* ScAl3N4 [P3m1]: DFT-PBEsol volume per atom 11 Å^3/atom
* PtO2, sheet: DFT-HSE06 E_vac − E_CBM 5.0 eV
* CdSnCl4 [C2/m], on the lattice of PbSnCl4: rev-vdW-DF2 (remark: doubtful) hole effective mass (harmonic mean over directions) 2.521 m_e
* Co8Si3Ge [Pm], no spin: DFT-r2SCAN density of electronic states g(E) within roughly 0.4 eV on either side of the Fermi level 0.946 states/eV per atom
* intermetallic Ta6PtAl [Pm-3]: DFT-PBE density 15.48 g/cm³, average nearest-neighbor distance 2.669 Å, a-axis lattice constant 5.196 Å, ⟨d⟩ from the Ta site to its 14 NNs 3.019 Å
* indium gallium selenide InGa3Se4 [P3m1]: PBE+D3(BJ) hole effective mass (harmonic mean over directions) 0.172 m_e
* SnGeO4 [Pmn2_1]: DFT-PBE volume per atom 11 Å^3/atom
* Cd2SSe [R-3m], +0.8% biaxial strain in the (0001) plane: DFT-PBE (remark: doubtful: the average over energy may be far from the value at the Fermi level itself, and can even change the other way) density of electronic states g(E) within roughly 0.2 eV on either side of the Fermi level 0.112 states/eV per atom
* iron nickel oxide FeNiO2 [C2/m], -0.5% uniaxial strain along [010]: DFT-PBEsol longest O–X distance (X = first-shell neighbor) 2.110 Å, mean lateral strain ε_lat 0.165 %
* GeSb2SeTe3, free-standing 2D crystal, +1% biaxial strain in its plane: HSE06@PBE theoretical band gap E_g 1.0 eV
* In5Sb4As [R3m]: SevenNet-l3i5 (machine-learned potential) softest optical mode frequency at q = 0 (negative if unstable) 21.39 cm⁻¹
* CdSnO2 [P21/m], at 8 GPa: DFT-r2SCAN a-axis lattice constant 4.959 Å, cell parameter along the b axis 3.328 Å, c-axis lattice parameter 7.573 Å, density 7.077 g/cm³, average nearest-neighbor distance 2.085 Å, smallest first-neighbour distance of oxygen 2.014 Å
* intermetallic TiRu3Al6 [Amm2], at 10 GPa: DFT-r2SCAN volume per atom 13 Å^3/atom
* Al3In2N5 [R-3m]: DFT-PBE enthalpy of formation -0.4 eV atom⁻¹
* TiAlCo6 [P4/mmm]: MACE-MPA-0 (machine-learned potential) elastic constant C44 118.7 GPa
* titanium niobium oxide Ti3NbO8 [P2/m], -1.5% biaxial strain in the (100) plane: SevenNet-l3i5 (machine-learned potential) volume per atom 11 Å^3/atom
* SiO2 (silicon(IV) oxide) [P3_121], +1.2% biaxial strain in the (0001) plane: HSE06+D4 theoretical band gap E_g 7.8 eV [experiment: unstrained SiO2 (quartz, P3121): band gap = 9.0 eV (approximate)]
* W3NbS3Se5 [Cm], -1.5% uniaxial strain along [001]: GFN1-xTB (tight binding) volume per atom 18 Å^3/atom
* cesium platinum gold hydride Cs2PtAuH6 [Fm-3m]: SevenNet-l3i5 (machine-learned potential) modulus of rigidity (Hill average) 5.39 GPa, VRH Young's modulus 14.49 GPa, elastic constant C11 37.84 GPa, elastic constant C12 4.32 GPa, elastic constant C44 1.90 GPa, VRH Poisson's ratio 0.344
* zinc-blende cadmium monoxide: DFT-PBEsol density 6.530 g/cm³, average nearest-neighbor distance 2.197 Å, a-axis lattice constant 5.074 Å, ⟨d⟩ from the Cd site to its 4 NNs 2.197 Å [experiment: CdO (cubic, Fm-3m): density = 8150 kg/m³, or 8.15 g/cm³ (298 K)]
* tetragonal monostrontium ruthenate [I4/mcm], +1.5% uniaxial strain along [100]: DFT-PBE density of electronic states g(E) within roughly 0.2 eV on either side of the Fermi level 0.475 states/eV per atom, spin polarization near the Fermi level -27.46 %, largest single-site spin moment (m_max) 1.224 μB [experiment: unstrained SrRuO3 (perovskite, Pnma): ordered moment = 1.4 μB (for Ru, neutron diffraction)]
* Te3O4 [Pmmm], at 4 GPa: PBEsol+D3(BJ) (remark: doubtful: the gap is so narrow that the bands may be crossed or inverted) theoretical E_g (direct) 0.521 eV
* potassium lanthanum tin oxide KLaSn2O6 [P4/mmm], -1% uniaxial strain along [001]: DFT-PBEsol volume per atom 13 Å^3/atom
* PbGeO3 (lead metagermanate) [R32]: MACE-MPA-0+D3(BJ) (machine-learned potential) elastic constant C44 39.89 GPa